| Compound | Space group | Case | Functional | Remark | Result |
|---|---|---|---|---|---|
| Fe₃Co₂ | C2/m, no. 12 | under biaxial strain of +2.4% in the (001) plane, other dimensions fixed | DFT-PBEsol | - | electronic density of states near the Fermi level (within about 0.2 eV) 0.788 states/eV per atom; spin polarisation of the electronic states near the Fermi level -57.44 %; largest atomic spin magnetic moment 2.634 μ_B; E_strained − E_unstrained 19.46 meV/atom; ⟨σ∥⟩ (tension positive) 11.18 GPa |
| Nb2Mo4IrPt | Pmmm | - | DFT (LDA) | - | electronic density of states near the Fermi level (within about 0.2 eV) 1.177 states/eV per atom |
| MgPd2Cu | P4/mmm | - | HSE12s | - | electronic density of states near the Fermi level (within about 0.2 eV) 0.156 states/eV per atom; Fermi velocity averaged over the Fermi surface 10.36 10⁵ m/s |
| Al₂InNSb₂ | Cm, no. 8 | - | DFT-PBEsol | - | electronic density of states near the Fermi level (within about 0.2 eV) 0.251 states/eV per atom |
| In₈Mg | I4/mmm, no. 139 | - | DFT (LDA) | doubtful | electronic density of states near the Fermi level (within about 0.2 eV) 0.381 states/eV per atom |
| SnZr₂Mg | P4/mmm, no. 123 | - | DFT-r2SCAN | - | electronic density of states near the Fermi level (within about 0.2 eV) 0.770 states/eV per atom; Fermi velocity averaged over the Fermi surface 4.302 10⁵ m/s; Drude plasma energy ħω_p averaged over directions 4.652 eV; in-plane Drude plasma frequency 4.929 eV; unscreened plasma frequency along c 4.041 eV; orientationally averaged ρλ figure of merit 11.58 10⁻¹⁶ Ω m² |
| Ni₇Mn | Fm3̄m, no. 225 | ε_biax = -1.5% in the (001) plane | DFT-HSE06 | doubtful: the cells may be in different spin or electronic states, so their differences needn't come from the stated change | electronic density of states near the Fermi level (within about 0.2 eV) 0.402 states/eV per atom; spin polarisation of the electronic states near the Fermi level -41.46 %; largest atomic spin magnetic moment 3.947 μ_B; E_strained − E_unstrained -0.172 meV/atom; ⟨σ∥⟩ (tension positive) -3.055 GPa |
| MoPt3Al2 | P4/mmm | on the lattice of MoRu3Al2 | DFT (LDA) | - | electronic density of states near the Fermi level (within about 0.2 eV) 0.763 states/eV per atom; largest atomic spin magnetic moment 0.000 μ_B |
| Fe₃SnGe₂ | P6/mmm, no. 191 | -1.5% strain applied along the [112̄0] axis | DFT-HSE06 | - | electronic density of states near the Fermi level (within about 0.2 eV) 0.293 states/eV per atom; spin polarisation of the electronic states near the Fermi level -4.24 %; largest atomic spin magnetic moment 2.892 μ_B; E_strained − E_unstrained 2.388 meV/atom; applied uniaxial stress (σ > 0 for tension) -3.043 GPa |
| BaMgCu | P4/nmm | - | v2-sregTM | - | electronic density of states near the Fermi level (within about 0.2 eV) 0.787 states/eV per atom |
| CaPdRuSi2 | I-4m2 | - | DFT-HSE06 | - | electronic density of states near the Fermi level (within about 0.2 eV) 0.242 states/eV per atom; modulus of rigidity (Hill average) 83.73 GPa; Hill Young's modulus EH 206.5 GPa; single-crystal elastic constant C11 247.8 GPa; single-crystal elastic constant C12 99.33 GPa; single-crystal elastic constant C13 70.38 GPa |
| Al₃Ag | P4/nmm, no. 129 | - | DFT-HSE06 | doubtful: differences from other cells or methods may come from unequal k-meshes, smearings or other settings | electronic density of states near the Fermi level (within about 0.2 eV) 0.300 states/eV per atom |
| InIrLi₂ | F4̄3m, no. 216 | - | WC | - | electronic density of states near the Fermi level (within about 0.2 eV) 0.316 states/eV per atom; Fermi velocity averaged over the Fermi surface 7.846 10⁵ m/s |
| WMo2 | P4/nmm | on the lattice of TaMo2 | LAK | - | electronic density of states near the Fermi level (within about 0.2 eV) 0.490 states/eV per atom |
| Ni₂P | Fm3̄m, no. 225 | - | DFT-PBEsol | - | electronic density of states near the Fermi level (within about 0.2 eV) 0.808 states/eV per atom; Fermi velocity averaged over the Fermi surface 4.505 10⁵ m/s; Drude plasma energy ħω_p averaged over directions 6.744 eV; orientationally averaged ρλ figure of merit 5.755 10⁻¹⁶ Ω m² |
| GaLaGe | P6/mmm, no. 191 | - | DFT-HSE06 | - | electronic density of states near the Fermi level (within about 0.2 eV) 0.216 states/eV per atom |
| CuAu₃ | P6₃/mmc, no. 194 | - | DFT-r2SCAN | - | electronic density of states near the Fermi level (within about 0.2 eV) 0.289 states/eV per atom |
| CoMo₂Ta₃ | P4/mmm, no. 123 | - | PBEsol+SOC | - | electronic density of states near the Fermi level (within about 0.2 eV) 0.833 states/eV per atom |
| ordered Hf₀.₅Ti₀.₅Nb₄ | Cmmm, no. 65 | - | WC | - | electronic density of states near the Fermi level (within about 0.2 eV) 1.534 states/eV per atom |
| WC-type NbN | - | strained +1.5% in shear between [112̄0] and [11̄00] | DFT (LDA) | - | electronic density of states near the Fermi level (within about 0.2 eV) 0.127 states/eV per atom |
| ordered Mg₀.₅Zn₀.₅Sr | Fm3̄m, no. 225 | at the lattice parameters of MgLa₂Zn | DFT-r2SCAN | - | electronic density of states near the Fermi level (within about 0.2 eV) 0.644 states/eV per atom; Fermi velocity averaged over the Fermi surface 4.973 10⁵ m/s; Drude plasma energy ħω_p averaged over directions 4.116 eV; orientationally averaged ρλ figure of merit 16.87 10⁻¹⁶ Ω m² |
| Sn₂AlMgBa | I4̄m2, no. 119 | strained +2.25% in shear between [001] and [100] | LDA (VWN) | - | electronic density of states near the Fermi level (within about 0.2 eV) 0.409 states/eV per atom |
| Zn₂MoTa₃C₂ | P3m1, no. 156 | - | DFT-PBEsol | - | electronic density of states near the Fermi level (within about 0.2 eV) 0.308 states/eV per atom; modulus of rigidity (Hill average) 118.0 GPa; Hill Young's modulus EH 294.8 GPa; single-crystal elastic constant C11 373.3 GPa; single-crystal elastic constant C12 123.3 GPa; single-crystal elastic constant C13 123.1 GPa |
| RuTiK₂C₆ | Fm3̄m, no. 225 | - | OFR2 | - | electronic density of states near the Fermi level (within about 0.2 eV) 0.474 states/eV per atom |
| VAu | Pmma | - | vdW-DF | - | electronic density of states near the Fermi level (within about 0.2 eV) 1.185 states/eV per atom; Fermi velocity averaged over the Fermi surface 2.442 10⁵ m/s; Drude plasma energy ħω_p averaged over directions 3.876 eV; orientationally averaged ρλ figure of merit 9.915 10⁻¹⁶ Ω m² |
| Pd₅Ta | Cmmm, no. 65 | - | GAM | - | electronic density of states near the Fermi level (within about 0.2 eV) 0.552 states/eV per atom |
| AlIr₂ZrY | I4̄m2, no. 119 | -2.4% strain applied along the [001] axis | mBEEF | - | electronic density of states near the Fermi level (within about 0.2 eV) 0.770 states/eV per atom; applied uniaxial stress (σ > 0 for tension) -3.568 GPa |
| PbIr₂Sc | Fm3̄m, no. 225 | - | DFT-PBEsol | - | electronic density of states near the Fermi level (within about 0.2 eV) 0.962 states/eV per atom; Fermi velocity averaged over the Fermi surface 2.562 10⁵ m/s; spin polarisation of the electronic states near the Fermi level -6.26 %; largest atomic spin magnetic moment 0.338 μ_B |
| Ru₂Si | Fm3̄m, no. 225 | at a pressure of 8 GPa | DFT-PBEsol | - | electronic density of states near the Fermi level (within about 0.2 eV) 1.046 states/eV per atom; Fermi velocity averaged over the Fermi surface 5.200 10⁵ m/s |
| CaInAlGe2 | P3m1 | - | HISS | - | electronic density of states near the Fermi level (within about 0.2 eV) 0.035 states/eV per atom |
| Zr2Ti2BiSb | I4mm | - | DFT-PBEsol | - | electronic density of states near the Fermi level (within about 0.2 eV) 0.651 states/eV per atom; modulus of rigidity (Hill average) 41.92 GPa; Hill Young's modulus EH 112.6 GPa; single-crystal elastic constant C11 157.2 GPa; single-crystal elastic constant C12 99.89 GPa; single-crystal elastic constant C13 93.98 GPa |
| Ir₃Os | Cmmm, no. 65 | - | DFT-HSE06 | - | electronic density of states near the Fermi level (within about 0.2 eV) 0.669 states/eV per atom; Fermi velocity averaged over the Fermi surface 7.870 10⁵ m/s |